{"formula": "Ge4STe3", "sg": "R3m", "case": "+0.5% biaxial strain in the (0001) plane", "xc": "r2SCAN", "energy relative to the unstrained cell [meV/atom]": 0.269, "mean in-plane stress, positive in tension [GPa]": 0.333}
{"formula": "Ca2PbNP", "sg": "P4/mmm", "xc": "rSCAN", "density of states within about 0.2 eV of the Fermi level [states/eV per atom]": 0.225}
{"formula": "C4H8N10S8", "sg": "P-1", "xc": "rVV10", "remark": "doubtful", "hole mass (harmonic mean over directions) [m_e]": 2.406}
{"formula": "NiPtCoSi3", "sg": "Pmm2", "case": "-1.2% uniaxial strain along [100]", "xc": "r2SCAN", "volume [Å³/atom]": 13.5}
{"formula": "Pt3Au8", "sg": "C2/m", "xc": "r2SCAN", "mean distance from the Pt site to its 12 nearest neighbours [Å]": 2.877}
{"formula": "α-PbO2-type tin dioxide", "case": "-4.5% biaxial strain in the (100) plane, other dimensions held", "xc": "SCAN", "hole mass (harmonic mean over directions) [m_e]": 1.548, "median energy of the optical transitions [eV]": 10.84, "energy relative to the unstrained cell [meV/atom]": 75.25, "mean in-plane stress, positive in tension [GPa]": -22.76}
{"formula": "Ag3PSe4", "sg": "Pmn2_1", "xc": "SOGGA11-X", "calculated smallest direct gap [eV]": 3.321}
{"formula": "MgBaSeSO8", "sg": "R3", "case": "at 5 GPa", "xc": "HSE06", "change in volume [%]": -8.072}
{"formula": "Co2PtGeSi2", "sg": "Amm2", "xc": "PBEsol+DMFT", "calculated band gap [eV]": 0.00}
{"formula": "ZrBaP2", "sg": "P4/nmm", "xc": "PET-OMat-S (machine-learned potential)", "elastic constant C11 [GPa]": 39.80, "elastic constant C12 [GPa]": 103.5, "elastic constant C13 [GPa]": 26.35, "elastic constant C33 [GPa]": 75.78, "elastic constant C44 [GPa]": 14.94}
{"formula": "Sr2Pd2Ag", "sg": "Immm", "xc": "r2SCAN", "elastic Debye temperature [K]": 210.2}
{"formula": "Hf2SiGe", "sg": "Pmc2_1", "xc": "r2SCAN", "volume [Å³/atom]": 17.4}
{"formula": "Ru2CuAl6", "sg": "C2/m", "case": "at 2.5 GPa", "xc": "r2SCAN", "lattice constant a [Å]": 8.910, "lattice constant b [Å]": 3.120, "lattice constant c [Å]": 9.375, "density [g/cm³]": 5.814, "mean distance to the nearest neighbour [Å]": 2.562, "shortest distance from Ru to its first shell of neighbours [Å]": 2.563}
{"formula": "ReLi2Cl6", "sg": "P-31m", "xc": "r2SCAN+rVV10", "remark": "not the ground state", "elastic constant C44 [GPa]": 4.00, "largest spin moment on one atom [μB]": 2.069, "Poisson's ratio (Hill average)": 0.260}
{"formula": "Y2SrH8", "sg": "P4/mmm", "xc": "SevenNet-l3i5 (machine-learned potential)", "bulk modulus [GPa]": 41}
{"formula": "magnesium indium oxide", "sg": "Cmce", "xc": "SCAN", "volume [Å³/atom]": 12.2}